DFT results

Within AM05, Ag substituting for Hg (site 1 of 2) in LiHg2AlSe4 in I-4 (1 in 10) (remark: doubtful: it includes the strain energy of another functional's geometry) is found to have an energy of substitution of 1.06 eV. Ca₂Sn₂Se₃S in I4/mmm, no. 139 was studied in DFT (r2SCAN), where its K0 equals 55 GPa. Co₂Ni₅Pt₃Cu₆ in P1, no. 1 was studied in DFT (PBEsol), where its theoretical density equals 12.19 g/cm^3, its mean distance to the closest neighbouring atom equals 2.498 Å, its a equals 4.420 Å, its b equals 5.168 Å, its lattice parameter c equals 9.054 Å and its avg. distance from Ni to its 12 NNs equals 2.547 Å. Within AM05, a nickel dopant on a hafnium site in Hf₂Si in I4/mcm, no. 140 (Ni doping level: 25%) is found to have an electronic density of states near the Fermi level (within about 0.4 eV) of 0.705 states/eV per atom. The (1 1 0) face of Y₅RuIr₄ in P4/mmm, no. 123 (slab thickness = 7.2 Å) was studied in r2SCAN+SOC (remark: doubtful), where its electronic density of states near the Fermi level (within about 0.2 eV) equals 0.637 states/eV per atom. A neutral Ru interstitial in SrRuP in P4/nmm (24-atom cell, from the pure elements) was studied in hybrid DFT (HSE06) (remark: doubtful: it includes the strain energy of another functional's geometry), where its E_form equals 1.69 eV. Br substituting for Se (next to 4 Ca) in BaCa2MgSe4 in Cmcm (1 in 16) was studied in DFT (PBEsol), where its energy of substitution equals 0.29 eV. Within SOGGA, the (1 0 0) face of CsThS₂F in P2₁/m, no. 11 (slab thickness = 7.9 Å) is found to have a calculated bandgap of 3.01 eV. The (1 1 0) face of HfS in I4₁md, no. 109 (slab thickness = 8.3 Å) was studied in HLE16, where its electron affinity equals 3.44 eV. Within DFT (r2SCAN), an aluminum dopant on a boron site (9-fold site) in Ta₃B₄ in Immm, no. 71 (substituted fraction x = 1/20) is found to have an electronic density of states near the Fermi level (within about 0.4 eV) of 0.270 states/eV per atom. Within hybrid DFT (HSE06), an indium dopant on a gold site (5-fold site) in Sr₂Au₃AgGa₄ in C222, no. 21 (substituted fraction x = 1/9) is found to have an energy of substitution of 0.67 eV. Within hybrid DFT (HSE06), MgCd₄O₅ in I4/m, no. 87 is found to have an average volume per atom of 12.4 Å³/atom.